First-principles data

Boltzmann equation in PET-MAD, on a structure that the potential relaxed and DFT didn't predicts that the platinum tin oxide Pt3SnO8 (space group P21/c) (temperature: 300) has a proportion of lattice thermal conductivity due to interband phonon tunnelling at 300 K (Boltzmann transport, machine-learned interatomic potential) of 1.61 %, a Γ_4ph/Γ_total of heat-carrying modes (300 K, BTE, ML potential) of 3.6 %, a mean free path above which phonons carry half of the heat at 300 K (Boltzmann transport, machine-learned potential) of 79.9 nm, a 300 K lattice thermal conductivity (LTC) along a from the Peierls–Boltzmann equation using a machine-learned potential of 26.29 W/mK, a lattice thermal conductivity κ_b at 300 K from BTE calculations with an ML potential of 23.45 W/mK and a lattice thermal conductivity along [001] at 300 K obtained by solving the BTE with MLIP force constants of 26.36 W/mK. Boltzmann equation in PET-MAD, on a structure that the potential relaxed and DFT didn't predicts that chalcopyrite magnesium silicon arsenide (temperature: 300) has a proportion of lattice thermal conductivity due to interband phonon tunnelling at 300 K (Boltzmann transport, machine-learned interatomic potential) of 0.55 %, a Γ_4ph/Γ_total of heat-carrying modes (300 K, BTE, ML potential) of 10.9 %, a mean free path above which phonons carry half of the heat at 300 K (Boltzmann transport, machine-learned potential) of 253.8 nm, a 300 K lattice thermal conductivity (LTC) along a from the Peierls–Boltzmann equation using a machine-learned potential of 24.98 W/mK, a lattice thermal conductivity κ_b at 300 K from BTE calculations with an ML potential of 24.98 W/mK and a lattice thermal conductivity along [001] at 300 K obtained by solving the BTE with MLIP force constants of 25.78 W/mK. Boltzmann equation in PET-MAD, on a structure that the potential relaxed and DFT didn't predicts that Mg2BN2Br (space group R-3m) (temperature: 300) has a proportion of lattice thermal conductivity due to interband phonon tunnelling at 300 K (Boltzmann transport, machine-learned interatomic potential) of 1.98 %, a Γ_4ph/Γ_total of heat-carrying modes (300 K, BTE, ML potential) of 12.6 %, a mean free path above which phonons carry half of the heat at 300 K (Boltzmann transport, machine-learned potential) of 10.3 nm, a 300 K lattice thermal conductivity (LTC) along a from the Peierls–Boltzmann equation using a machine-learned potential of 10.27 W/mK, a lattice thermal conductivity κ_b at 300 K from BTE calculations with an ML potential of 10.27 W/mK and a lattice thermal conductivity along [001] at 300 K obtained by solving the BTE with MLIP force constants of 5.72 W/mK. Boltzmann equation in PET-MAD, on a structure that the potential relaxed and DFT didn't predicts that the potassium sodium lithium silicide K5Na2LiSi8 (space group P21) (temperature: 300) has a proportion of lattice thermal conductivity due to interband phonon tunnelling at 300 K (Boltzmann transport, machine-learned interatomic potential) of 62.00 %, a Γ_4ph/Γ_total of heat-carrying modes (300 K, BTE, ML potential) of 13.0 %, a mean free path above which phonons carry half of the heat at 300 K (Boltzmann transport, machine-learned potential) of 4.0 nm, a 300 K lattice thermal conductivity (LTC) along a from the Peierls–Boltzmann equation using a machine-learned potential of 0.34 W/mK, a lattice thermal conductivity κ_b at 300 K from BTE calculations with an ML potential of 0.38 W/mK and a lattice thermal conductivity along [001] at 300 K obtained by solving the BTE with MLIP force constants of 0.48 W/mK. Boltzmann equation in PET-MAD, on a structure that the potential relaxed and DFT didn't gives MgS (space group Fm-3m) (temperature: 300, grain: 20) a proportion of lattice thermal conductivity due to interband phonon tunnelling at 300 K (Boltzmann transport, machine-learned interatomic potential) of 1.01 %, a Γ_4ph/Γ_total of heat-carrying modes (300 K, BTE, ML potential) of 20.4 %, a mean free path above which phonons carry half of the heat at 300 K (Boltzmann transport, machine-learned potential) of 19.2 nm, a 300 K lattice thermal conductivity (LTC) along a from the Peierls–Boltzmann equation using a machine-learned potential of 17.76 W/mK, a lattice thermal conductivity κ_b at 300 K from BTE calculations with an ML potential of 17.76 W/mK and a lattice thermal conductivity along [001] at 300 K obtained by solving the BTE with MLIP force constants of 17.76 W/mK. Boltzmann equation in PET-OMat, on a structure that the potential relaxed and DFT didn't gives TlBiCu4W2O12 (space group P212121) (temperature: 300) a proportion of lattice thermal conductivity due to interband phonon tunnelling at 300 K (Boltzmann transport, machine-learned interatomic potential) of 39.86 %, a Γ_4ph/Γ_total of heat-carrying modes (300 K, BTE, ML potential) of 8.3 %, a mean free path above which phonons carry half of the heat at 300 K (Boltzmann transport, machine-learned potential) of 27.5 nm, a 300 K lattice thermal conductivity (LTC) along a from the Peierls–Boltzmann equation using a machine-learned potential of 0.56 W/mK, a lattice thermal conductivity κ_b at 300 K from BTE calculations with an ML potential of 0.92 W/mK and a lattice thermal conductivity along [001] at 300 K obtained by solving the BTE with MLIP force constants of 1.03 W/mK. Boltzmann equation in PET-MAD, on a structure that the potential relaxed and DFT didn't gives the sodium indium selenide NaInSe2 (space group R-3m) (temperature: 300) a proportion of lattice thermal conductivity due to interband phonon tunnelling at 300 K (Boltzmann transport, machine-learned interatomic potential) of 9.21 %, a Γ_4ph/Γ_total of heat-carrying modes (300 K, BTE, ML potential) of 11.7 %, a mean free path above which phonons carry half of the heat at 300 K (Boltzmann transport, machine-learned potential) of 6.8 nm, a 300 K lattice thermal conductivity (LTC) along a from the Peierls–Boltzmann equation using a machine-learned potential of 2.39 W/mK, a lattice thermal conductivity κ_b at 300 K from BTE calculations with an ML potential of 2.39 W/mK and a lattice thermal conductivity along [001] at 300 K obtained by solving the BTE with MLIP force constants of 1.16 W/mK. Boltzmann equation in PET-MAD, on a structure that the potential relaxed and DFT didn't gives BeB2C2 (space group Pmmn) (temperature: 300) a proportion of lattice thermal conductivity due to interband phonon tunnelling at 300 K (Boltzmann transport, machine-learned interatomic potential) of 0.51 %, a Γ_4ph/Γ_total of heat-carrying modes (300 K, BTE, ML potential) of 2.8 %, a mean free path above which phonons carry half of the heat at 300 K (Boltzmann transport, machine-learned potential) of 169.7 nm, a 300 K lattice thermal conductivity (LTC) along a from the Peierls–Boltzmann equation using a machine-learned potential of 48.45 W/mK, a lattice thermal conductivity κ_b at 300 K from BTE calculations with an ML potential of 172.48 W/mK and a lattice thermal conductivity along [001] at 300 K obtained by solving the BTE with MLIP force constants of 196.77 W/mK. Boltzmann equation in PET-MAD, on a structure that the potential relaxed and DFT didn't predicts that CuZnF4 (space group C2/m) (temperature: 300) has a proportion of lattice thermal conductivity due to interband phonon tunnelling at 300 K (Boltzmann transport, machine-learned interatomic potential) of 7.60 %, a Γ_4ph/Γ_total of heat-carrying modes (300 K, BTE, ML potential) of 10.2 %, a mean free path above which phonons carry half of the heat at 300 K (Boltzmann transport, machine-learned potential) of 10.0 nm, a 300 K lattice thermal conductivity (LTC) along a from the Peierls–Boltzmann equation using a machine-learned potential of 4.75 W/mK, a lattice thermal conductivity κ_b at 300 K from BTE calculations with an ML potential of 6.02 W/mK and a lattice thermal conductivity along [001] at 300 K obtained by solving the BTE with MLIP force constants of 5.92 W/mK. Boltzmann equation in PET-MAD, on a structure that the potential relaxed and DFT didn't gives AuAlO2 (space group P63/mmc) (temperature: 300) a proportion of lattice thermal conductivity due to interband phonon tunnelling at 300 K (Boltzmann transport, machine-learned interatomic potential) of 0.45 %, a Γ_4ph/Γ_total of heat-carrying modes (300 K, BTE, ML potential) of 9.3 %, a mean free path above which phonons carry half of the heat at 300 K (Boltzmann transport, machine-learned potential) of 69.5 nm, a 300 K lattice thermal conductivity (LTC) along a from the Peierls–Boltzmann equation using a machine-learned potential of 45.05 W/mK, a lattice thermal conductivity κ_b at 300 K from BTE calculations with an ML potential of 45.05 W/mK and a lattice thermal conductivity along [001] at 300 K obtained by solving the BTE with MLIP force constants of 41.82 W/mK. Boltzmann equation in PET-OMat, on a structure that the potential relaxed and DFT didn't gives FePt2SbO8 (space group Cmmm) (temperature: 300) a proportion of lattice thermal conductivity due to interband phonon tunnelling at 300 K (Boltzmann transport, machine-learned interatomic potential) of 1.40 %, a Γ_4ph/Γ_total of heat-carrying modes (300 K, BTE, ML potential) of 17.8 %, a mean free path above which phonons carry half of the heat at 300 K (Boltzmann transport, machine-learned potential) of 52.7 nm, a 300 K lattice thermal conductivity (LTC) along a from the Peierls–Boltzmann equation using a machine-learned potential of 16.30 W/mK, a lattice thermal conductivity κ_b at 300 K from BTE calculations with an ML potential of 16.47 W/mK and a lattice thermal conductivity along [001] at 300 K obtained by solving the BTE with MLIP force constants of 40.80 W/mK. Boltzmann equation in PET-MAD, on a structure that the potential relaxed and DFT didn't predicts that Cs6LuScB4O12 (space group P1) (temperature: 300) has a proportion of lattice thermal conductivity due to interband phonon tunnelling at 300 K (Boltzmann transport, machine-learned interatomic potential) of 49.44 %, a Γ_4ph/Γ_total of heat-carrying modes (300 K, BTE, ML potential) of 16.8 %, a mean free path above which phonons carry half of the heat at 300 K (Boltzmann transport, machine-learned potential) of 10.5 nm, a 300 K lattice thermal conductivity (LTC) along a from the Peierls–Boltzmann equation using a machine-learned potential of 0.56 W/mK, a lattice thermal conductivity κ_b at 300 K from BTE calculations with an ML potential of 0.51 W/mK and a lattice thermal conductivity along [001] at 300 K obtained by solving the BTE with MLIP force constants of 0.34 W/mK. Boltzmann equation in PET-MAD, on a structure that the potential relaxed and DFT didn't predicts that zinc tin nitride (space group I-42d) (temperature: 300) has a proportion of lattice thermal conductivity due to interband phonon tunnelling at 300 K (Boltzmann transport, machine-learned interatomic potential) of 0.76 %, a Γ_4ph/Γ_total of heat-carrying modes (300 K, BTE, ML potential) of 5.4 %, a mean free path above which phonons carry half of the heat at 300 K (Boltzmann transport, machine-learned potential) of 189.4 nm, a 300 K lattice thermal conductivity (LTC) along a from the Peierls–Boltzmann equation using a machine-learned potential of 45.84 W/mK, a lattice thermal conductivity κ_b at 300 K from BTE calculations with an ML potential of 45.84 W/mK and a lattice thermal conductivity along [001] at 300 K obtained by solving the BTE with MLIP force constants of 49.43 W/mK. Boltzmann equation in PET-MAD, on a structure that the potential relaxed and DFT didn't gives Be3HgPo4 (space group P-43m) (temperature: 300) a proportion of lattice thermal conductivity due to interband phonon tunnelling at 300 K (Boltzmann transport, machine-learned interatomic potential) of 2.23 %, a Γ_4ph/Γ_total of heat-carrying modes (300 K, BTE, ML potential) of 13.9 %, a mean free path above which phonons carry half of the heat at 300 K (Boltzmann transport, machine-learned potential) of 39.8 nm, a 300 K lattice thermal conductivity (LTC) along a from the Peierls–Boltzmann equation using a machine-learned potential of 4.18 W/mK, a lattice thermal conductivity κ_b at 300 K from BTE calculations with an ML potential of 4.18 W/mK and a lattice thermal conductivity along [001] at 300 K obtained by solving the BTE with MLIP force constants of 4.18 W/mK. Boltzmann equation in PET-MAD, on a structure that the potential relaxed and DFT didn't gives HfW24O50 (space group P3) (temperature: 300, grain: 50) a proportion of lattice thermal conductivity due to interband phonon tunnelling at 300 K (Boltzmann transport, machine-learned interatomic potential) of 5.55 %, a Γ_4ph/Γ_total of heat-carrying modes (300 K, BTE, ML potential) of 1.5 %, a mean free path above which phonons carry half of the heat at 300 K (Boltzmann transport, machine-learned potential) of 222.8 nm, a 300 K lattice thermal conductivity (LTC) along a from the Peierls–Boltzmann equation using a machine-learned potential of 13.00 W/mK, a lattice thermal conductivity κ_b at 300 K from BTE calculations with an ML potential of 13.00 W/mK and a lattice thermal conductivity along [001] at 300 K obtained by solving the BTE with MLIP force constants of 17.16 W/mK. Boltzmann equation in PET-MAD, on a structure that the potential relaxed and DFT didn't predicts that KRu4Sb9Te3 (space group R3) (temperature: 300, grain: 50) has a proportion of lattice thermal conductivity due to interband phonon tunnelling at 300 K (Boltzmann transport, machine-learned interatomic potential) of 2.66 %, a Γ_4ph/Γ_total of heat-carrying modes (300 K, BTE, ML potential) of 4.5 %, a mean free path above which phonons carry half of the heat at 300 K (Boltzmann transport, machine-learned potential) of 91.2 nm, a 300 K lattice thermal conductivity (LTC) along a from the Peierls–Boltzmann equation using a machine-learned potential of 6.92 W/mK, a lattice thermal conductivity κ_b at 300 K from BTE calculations with an ML potential of 6.92 W/mK and a lattice thermal conductivity along [001] at 300 K obtained by solving the BTE with MLIP force constants of 7.67 W/mK. Boltzmann equation in PET-MAD, on a structure that the potential relaxed and DFT didn't predicts that Lu3GeB2AsO12 (space group R3) (temperature: 300) has a proportion of lattice thermal conductivity due to interband phonon tunnelling at 300 K (Boltzmann transport, machine-learned interatomic potential) of 4.79 %, a Γ_4ph/Γ_total of heat-carrying modes (300 K, BTE, ML potential) of 5.0 %, a mean free path above which phonons carry half of the heat at 300 K (Boltzmann transport, machine-learned potential) of 39.2 nm, a 300 K lattice thermal conductivity (LTC) along a from the Peierls–Boltzmann equation using a machine-learned potential of 7.51 W/mK, a lattice thermal conductivity κ_b at 300 K from BTE calculations with an ML potential of 7.51 W/mK and a lattice thermal conductivity along [001] at 300 K obtained by solving the BTE with MLIP force constants of 5.49 W/mK. Boltzmann equation in PET-MAD, on a structure that the potential relaxed and DFT didn't gives RbLuO2 (space group R-3m) (temperature: 300) a proportion of lattice thermal conductivity due to interband phonon tunnelling at 300 K (Boltzmann transport, machine-learned interatomic potential) of 1.54 %, a Γ_4ph/Γ_total of heat-carrying modes (300 K, BTE, ML potential) of 13.0 %, a mean free path above which phonons carry half of the heat at 300 K (Boltzmann transport, machine-learned potential) of 23.8 nm, a 300 K lattice thermal conductivity (LTC) along a from the Peierls–Boltzmann equation using a machine-learned potential of 11.19 W/mK, a lattice thermal conductivity κ_b at 300 K from BTE calculations with an ML potential of 11.19 W/mK and a lattice thermal conductivity along [001] at 300 K obtained by solving the BTE with MLIP force constants of 5.70 W/mK. Boltzmann equation in PET-OMat, on a structure that the potential relaxed and DFT didn't predicts that silver iron oxide (space group R-3m) (temperature: 300, grain: 50) has a proportion of lattice thermal conductivity due to interband phonon tunnelling at 300 K (Boltzmann transport, machine-learned interatomic potential) of 0.74 %, a Γ_4ph/Γ_total of heat-carrying modes (300 K, BTE, ML potential) of 15.9 %, a mean free path above which phonons carry half of the heat at 300 K (Boltzmann transport, machine-learned potential) of 52.0 nm, a 300 K lattice thermal conductivity (LTC) along a from the Peierls–Boltzmann equation using a machine-learned potential of 16.60 W/mK, a lattice thermal conductivity κ_b at 300 K from BTE calculations with an ML potential of 16.60 W/mK and a lattice thermal conductivity along [001] at 300 K obtained by solving the BTE with MLIP force constants of 25.80 W/mK. Boltzmann equation in PET-MAD, on a structure that the potential relaxed and DFT didn't predicts that AgCu3O2 (space group Cmce) (temperature: 300) has a proportion of lattice thermal conductivity due to interband phonon tunnelling at 300 K (Boltzmann transport, machine-learned interatomic potential) of 17.59 %, a Γ_4ph/Γ_total of heat-carrying modes (300 K, BTE, ML potential) of 18.3 %, a mean free path above which phonons carry half of the heat at 300 K (Boltzmann transport, machine-learned potential) of 2.4 nm, a 300 K lattice thermal conductivity (LTC) along a from the Peierls–Boltzmann equation using a machine-learned potential of 1.29 W/mK, a lattice thermal conductivity κ_b at 300 K from BTE calculations with an ML potential of 1.74 W/mK and a lattice thermal conductivity along [001] at 300 K obtained by solving the BTE with MLIP force constants of 1.34 W/mK. Boltzmann equation in PET-MAD, on a structure that the potential relaxed and DFT didn't gives Be2B2O5 (space group C2) (temperature: 300) a proportion of lattice thermal conductivity due to interband phonon tunnelling at 300 K (Boltzmann transport, machine-learned interatomic potential) of 0.61 %, a Γ_4ph/Γ_total of heat-carrying modes (300 K, BTE, ML potential) of 2.5 %, a mean free path above which phonons carry half of the heat at 300 K (Boltzmann transport, machine-learned potential) of 64.1 nm, a 300 K lattice thermal conductivity (LTC) along a from the Peierls–Boltzmann equation using a machine-learned potential of 48.25 W/mK, a lattice thermal conductivity κ_b at 300 K from BTE calculations with an ML potential of 50.93 W/mK and a lattice thermal conductivity along [001] at 300 K obtained by solving the BTE with MLIP force constants of 64.25 W/mK. Boltzmann equation in PET-MAD, on a structure that the potential relaxed and DFT didn't gives the calcium mercury oxide Ca4HgO5 (space group R-3m) (temperature: 300) a proportion of lattice thermal conductivity due to interband phonon tunnelling at 300 K (Boltzmann transport, machine-learned interatomic potential) of 4.91 %, a Γ_4ph/Γ_total of heat-carrying modes (300 K, BTE, ML potential) of 6.1 %, a mean free path above which phonons carry half of the heat at 300 K (Boltzmann transport, machine-learned potential) of 18.1 nm, a 300 K lattice thermal conductivity (LTC) along a from the Peierls–Boltzmann equation using a machine-learned potential of 9.92 W/mK, a lattice thermal conductivity κ_b at 300 K from BTE calculations with an ML potential of 9.92 W/mK and a lattice thermal conductivity along [001] at 300 K obtained by solving the BTE with MLIP force constants of 4.30 W/mK. Boltzmann equation in PET-OMat, on a structure that the potential relaxed and DFT didn't predicts that Ba3Gd2Te2O12 (space group P42/mcm) (temperature: 300) has a proportion of lattice thermal conductivity due to interband phonon tunnelling at 300 K (Boltzmann transport, machine-learned interatomic potential) of 12.09 %, a Γ_4ph/Γ_total of heat-carrying modes (300 K, BTE, ML potential) of 7.0 %, a mean free path above which phonons carry half of the heat at 300 K (Boltzmann transport, machine-learned potential) of 18.8 nm, a 300 K lattice thermal conductivity (LTC) along a from the Peierls–Boltzmann equation using a machine-learned potential of 2.59 W/mK, a lattice thermal conductivity κ_b at 300 K from BTE calculations with an ML potential of 2.59 W/mK and a lattice thermal conductivity along [001] at 300 K obtained by solving the BTE with MLIP force constants of 3.31 W/mK. Boltzmann equation in PET-MAD, on a structure that the potential relaxed and DFT didn't predicts that YBeAlO4 (space group Pnma) (temperature: 300) has a proportion of lattice thermal conductivity due to interband phonon tunnelling at 300 K (Boltzmann transport, machine-learned interatomic potential) of 6.67 %, a Γ_4ph/Γ_total of heat-carrying modes (300 K, BTE, ML potential) of 3.9 %, a mean free path above which phonons carry half of the heat at 300 K (Boltzmann transport, machine-learned potential) of 41.9 nm, a 300 K lattice thermal conductivity (LTC) along a from the Peierls–Boltzmann equation using a machine-learned potential of 9.19 W/mK, a lattice thermal conductivity κ_b at 300 K from BTE calculations with an ML potential of 7.75 W/mK and a lattice thermal conductivity along [001] at 300 K obtained by solving the BTE with MLIP force constants of 8.69 W/mK.